DFT results

Calculations on ZrAl3 [Pmmn] with r2SCAN yield a 4d orbital population per Zr atom (occupied states) of 3.5, a band center ε_4d − EF of occupied Zr states of -1.99 eV, a 3p orbital population per Al atom (occupied states) of 2.1 and a band center ε_3p − EF of occupied Al states of -3.42 eV. With r2SCAN, we obtain for Ti2Rh2Cu2InAl [P-4m2] an ε′(633 nm) of 1.7 and an ε2 at 633 nm of 20.